Simulation summary

We ran r2SCAN+D3(BJ) on TiZr$_{2}$S$_{2}$Se$_{4}$ (space group #164) and found that its enthalpy of formation is -1.53 eV/atom. We ran PET-MAD-S 1.6 (machine-learned potential) on Sn$_{3}$TiS$_{6}$Se$_{2}$ (space group #166) and found that its elastic modulus C$_{44}$ is 26.87 GPa, its Poisson's ratio (Voigt–Reuss–Hill average) is 0.258, its polycrystalline longitudinal elastic wave velocity v$_{l}$ is 4.296 km/s, its transverse acoustic velocity v$_{T}$ in polycrystalline form is 2.453 km/s and its Debye temperature Θ$_{D}$ from the average sound velocity is 282.4 K. We ran HSE06+BSE on ZnSiN$_{2}$ (space group #122) (biaxial ε$_{∥}$ = +3%, (110) plane) and found that its 589 nm refractive index with excitonic contributions included is 2.339. Measurements on ZnSiN2 (Pna21) find a refractive index of 2.179 (film, at 676.4 nm, in the basal plane, TE min guided mode, assumed to be n_x). We ran HSE06 on TlPdTiLi (space group #216) (remark: doubtful: it includes the strain energy of another functional's geometry) and found that its enthalpy of formation is -0.37 eV/atom. We ran rVV10 on TaNaOCl$_{4}$ (space group #5) and found that its lattice parameter along the a axis is 12.38 angstrom, its lattice parameter b is 3.881 angstrom, its lattice constant c is 6.870 angstrom, its crystal density is 3.806 g/cm3, its average nearest-neighbour interatomic distance is 2.353 angstrom and its β (conventional cell) is 107.0 deg. When BiAgO$_{2}$ (space group #166) is calculated with PBEsol, the calculated lowest direct band-gap energy E$_{dir}$ is 1.994 eV. When TaP (space group #62) is calculated with HSE06, the lowest zone-centre optic mode frequency (negative when imaginary) is 102.1 1/cm. We ran HSE06 on MgCa$_{2}$AsSb (space group #36) (at 4 gigapascals) and found that its calculated electronic band gap is 1.48 eV. We ran TASK on AlCdLiS$_{3}$ (space group #8) and found that its hole conductivity effective mass (directional harmonic mean) is 1.229 mₑ. When Li6YLuAs4 (space group #12) ((100) biaxial strain, ε = +2%) is calculated with HSE06, the maximum distance from As to its first-shell neighbors is 3.032 angstrom and the (100) out-of-plane strain is -0.671 %. We ran HSE06 on Be2Hg4TeSe5 (space group Cm) (-4.5% biaxial strain in the (001) plane, other dimensions held) and found that its calculated electronic band gap is 1.14 eV. We ran LDA on Rb4Se3S (space group P3m1) and found that its electron band mass is 0.56 mₑ. We ran EV93 on Cs3AgO (space group P63/mmc) and found that its electron band mass is 0.72 mₑ. When MgZn2WO6 (space group R3) is calculated with LDA+SOC, the calculated lowest direct band-gap energy E$_{dir}$ is 2.768 eV. When CuNi$_{3}$Fe$_{2}$ (space group #123) is calculated with MS-PBEl, the magnetic moment per atom is 1.19 μB per atom. When Ga$_{5}$C$_{3}$N (space group #186) is calculated with PET-MAD-S 1.6 (machine-learned potential) (remark: without LO-TO splitting), the highest Γ-point phonon frequency is 714 1/cm.